r2SCAN run on BaTiN2 in P4/nmm finished: volume per atom = 16.0 Å3/atom
PBEsol run on ZnCd2S3 in Cmc21 finished: volume per atom = 22.7 Å3/atom